Computed values

| formula | symmetry | system | lab value | theory | calculated band gap [eV] |
|---|---|---|---|---|---|
| NbV₃C₄ | Pmm2 | - | - | HSE06 hybrid DFT | 0.00 |
| MgYAuGa | F4̄3m | uniaxially strained by +1% along [110] | - | TM | 0.00 |
| monoclinic Ba₂BiSbO₆ | - | +3% [100] uniaxial strain, lateral dimensions fixed | - | r2SCAN meta-GGA | 2.13 |
| aluminium nitride (AlN) | F4̄3m | - | band gap 5.34 eV (zincblende) | HSE06 hybrid DFT | 4.55 |
| Al₂NP | Pmc2₁ | (010) plane strained biaxially by -3% | - | ωB97X | 6.08 |
| 211 MAX phase Ta₂AlC | - | (101̄0) plane strained biaxially by +1.2% | unstrained Ta2AlC (211 MAX phase, P63/mmc): band gap 0 eV (a metal, no gap) | PBEsol+SOC | 0.00 |
| K2InTlI6 | R3 | - | - | HSE06 hybrid DFT | 2.06 |
| BaMg₃O₄ | Pm3̄m | - | - | HSE06 hybrid DFT | 1.61 |